When the etch step (*Ge)(*Si)(*SiCl)SiCl + HCl(g) → (*Si)(*SiCl)SiCl2 + *GeH (HCl breaking the Si-Ge back bond; Ge in place of one of the site's Si neighbours) on (2×1) Si(100) with one chlorine atom chemisorbed on each atom of the surface dimers (1.18 nm² cell) is calculated with HSE06-D3(BJ)//r2SCAN+rVV10 (remark: not checked against measurements), the reactant adsorption energy (negative if bound) is -0.16 eV and the reaction energy ΔE$_{r}$ (product relative to isolated reactants) is 0.36 eV. When the etch step (*O)2SiF2 + HCl(g) → (*O)SiClF2 + *OH (HCl breaking the Si-O back bond; once the site has reacted with 1 HF) on OH-covered amorphous SiO$_{2}$ (4.1 nm⁻²) (at a site where one Si atom starts bonded to F at 1.57, F at 1.58, O at 1.59, O at 1.61 Å, 1.45 nm² cell) is calculated with rev-vdW-DF2//r2SCAN+rVV10 (remark: not checked against measurements; one patch of a glass that a learned potential made; one site of one small amorphous model; the surface is metastable, as it has a lower form), the adsorption energy before reaction (negative if bound) is -0.39 eV, the ΔE from the separated reactants to the product is -0.03 eV and the ΔE (separated reactants → product, best site) is -0.11 eV.